Within rev-vdW-DF2 with spin-orbit coupling, a 5-layer stack of GaSe in AbbA BccB CaaC AbbA BccB stacking (stacking order: bottom → top, anions: uppercase) (remark: not checked against measurements) is found to have a mean electrostatic potential at layer 2's atoms minus layer 1's (from the bottom) of -11.9 mV, a mean electrostatic potential at layer 3's atoms minus layer 2's (from the bottom) of -21.9 mV, a mean electrostatic potential at layer 4's atoms minus layer 3's (from the bottom) of -24.7 mV and a mean electrostatic potential at layer 5's atoms minus layer 4's (from the bottom) of -36.1 mV.